crystal; space group; case; method; remark; result
indium gallium zinc oxide (InGaZnO₄); P2/m; Si substitutional on Ga adjacent to a N substitutional on O, with its cations ordered, on the O site with 2 Ga + 2 Zn neighbours at a mean 2.03 Å, net spin 0 μB at charge +2 and 1 μB at charge +1, in a metastable form at charge +2; DD-r2SCAN; "a lower electronic state was found; such values missed their lab check"; E(q = +2, Req of q = +1) − E(q = +2, Req of q = +2) 1.36 eV
sapphire (Al₂O₃); -; interstitial Al, net spin 0 μB at charge -1 and 1 μB at charge -2, in a metastable form at charge -1; DFT (r2SCAN); "a lower electronic state was found; from an extrapolated curve; such values missed their lab check"; "E(q = -2, Req of q = -1) − E(q = -2, Req of q = -2) 2.42 eV; Huang–Rhys factor on the q = -2 potential energy surface, starting from the q = -1 structure 42"
wurtzite AlN; P63mc; Si on Al's site next to a vacancy of N, net spin 1 μB at charge -1 and 0 μB at charge -2, in a metastable form at charge -2; hybrid DFT (HSE06); "one charge is never the lowest (negative U); such values missed their lab check"; "E(q = -1, Req of q = -2) − E(q = -1, Req of q = -1) 0.73 eV; Huang–Rhys factor on the q = -1 potential energy surface, starting from the q = -2 structure 12; ħω_eff, charge state q = -1, along the -1/-2 configuration coordinate 53 meV; E(q = -2, Req of q = -1) − E(q = -2, Req of q = -2) 0.69 eV; Huang–Rhys factor on the q = -2 potential energy surface, starting from the q = -1 structure 11; ħω_eff, charge state q = -2, along the -1/-2 configuration coordinate 53 meV"
ceria (CeO₂); Fm3̄m; missing O atom, net spin 0 μB at charge +2 and 1 μB at charge +1; DD-r2SCAN; "from an extrapolated curve; such values missed their lab check"; "E(q = +1, Req of q = +2) − E(q = +1, Req of q = +1) 0.50 eV; Huang–Rhys factor on the q = +1 potential energy surface, starting from the q = +2 structure 9.5"
3C-CSi; F4̄3m; Mn substitutional on Si, net spin 2 μB at charge +1 and 3 μB at charge 0; HISS; such values missed their lab check; "E(q = +1, Req of q = 0) − E(q = +1, Req of q = +1) 0.32 eV; Huang–Rhys factor on the q = +1 potential energy surface, starting from the q = 0 structure 4.6; ħω_eff, charge state q = +1, along the +1/0 configuration coordinate 60 meV; E(q = 0, Req of q = +1) − E(q = 0, Req of q = 0) 0.35 eV; Huang–Rhys factor on the q = 0 potential energy surface, starting from the q = +1 structure 4.8; ħω_eff, charge state q = 0, along the +1/0 configuration coordinate 66 meV"
hafnium oxide (HfO₂); Pca2₁; N substitutional on O, on the O site with 4 Hf neighbours at a mean 2.18 Å, net spin 0 μB at charge +5 and 1 μB at charge +4, in a metastable form at charge +4; HISS; "it has rearranged away from the named sites; one charge is never the lowest (negative U); an unsure charge correction; a lower structure may be missing; such values missed their lab check"; "E(q = +5, Req of q = +4) − E(q = +5, Req of q = +5) 1.56 eV; Huang–Rhys factor on the q = +5 potential energy surface, starting from the q = +4 structure 73; ħω_eff, charge state q = +5, along the +5/+4 configuration coordinate 18 meV; E(q = +4, Req of q = +5) − E(q = +4, Req of q = +4) 1.52 eV; Huang–Rhys factor on the q = +4 potential energy surface, starting from the q = +5 structure 68; ħω_eff, charge state q = +4, along the +5/+4 configuration coordinate 19 meV"
C-type O₃Y₂; -; interstitial O, net spin 1 μB at charge -1 and 0 μB at charge -2; DD-r2SCAN; "one charge is never the lowest (negative U); such values missed their lab check"; "E(q = -1, Req of q = -2) − E(q = -1, Req of q = -1) 1.45 eV; Huang–Rhys factor on the q = -1 potential energy surface, starting from the q = -2 structure 40; ħω_eff, charge state q = -1, along the -1/-2 configuration coordinate 32 meV; E(q = -2, Req of q = -1) − E(q = -2, Req of q = -2) 1.72 eV; Huang–Rhys factor on the q = -2 potential energy surface, starting from the q = -1 structure 45; ħω_eff, charge state q = -2, along the -1/-2 configuration coordinate 35 meV"
m-O₂Zr; -; C interstitial, net spin 0 μB at charge +2 and 1 μB at charge +1; DFT (r2SCAN); "one charge is never the lowest (negative U); such values missed their lab check"; "E(q = +2, Req of q = +1) − E(q = +2, Req of q = +2) 1.51 eV; Huang–Rhys factor on the q = +2 potential energy surface, starting from the q = +1 structure 30; ħω_eff, charge state q = +2, along the +2/+1 configuration coordinate 46 meV; E(q = +1, Req of q = +2) − E(q = +1, Req of q = +1) 1.11 eV; Huang–Rhys factor on the q = +1 potential energy surface, starting from the q = +2 structure 21; ħω_eff, charge state q = +1, along the +2/+1 configuration coordinate 46 meV"
zincblende CdTe; F4̄3m; missing Cd atom, net spin 0 μB at charge 0 and 1 μB at charge -1; DFT (r2SCAN); "the spin is unsure; one charge is never the lowest (negative U); such values missed their lab check"; E(q = -1, Req of q = 0) − E(q = -1, Req of q = -1) 1.54 eV
alpha-quartz O₂Si; -; Zr substitutional on Si adjacent to a Ge substitutional on Si, net spin 0 μB at charge 0 and 1 μB at charge -1; HISS; "the same atoms are lower as another defect; the pair isn't bound at some charges; from an extrapolated curve; such values missed their lab check"; E(q = -1, Req of q = 0) − E(q = -1, Req of q = -1) 3.60 eV
beta-Ga₂O₃; C2/m; missing O atom adjacent to an Al substitutional on Ga, on the O site with 3 Ga neighbours at a mean 1.91 Å and the Ga site with 6 O neighbours at a mean 2.00 Å, net spin 1 μB at charge +1 and 0 μB at charge 0, in a metastable form at charge 0; DD-r2SCAN; "one charge is never the lowest (negative U); the pair isn't bound at some charges; such values missed their lab check"; "E(q = +1, Req of q = 0) − E(q = +1, Req of q = +1) 2.05 eV; E(q = 0, Req of q = +1) − E(q = 0, Req of q = 0) 1.37 eV"
Si-I; -; Zn on a lattice site adjacent to Ge on a lattice site, net spin 2 μB at charge 0 and 1 μB at charge -1; DFT (r2SCAN); "the spin is unsure; depends on the cell's size; such values missed their lab check"; "E(q = 0, Req of q = -1) − E(q = 0, Req of q = 0) 0.05 eV; Huang–Rhys factor on the q = 0 potential energy surface, starting from the q = -1 structure 2.4; ħω_eff, charge state q = 0, along the 0/-1 configuration coordinate 21 meV; E(q = -1, Req of q = 0) − E(q = -1, Req of q = -1) 0.04 eV; Huang–Rhys factor on the q = -1 potential energy surface, starting from the q = 0 structure 1.8; ħω_eff, charge state q = -1, along the 0/-1 configuration coordinate 21 meV"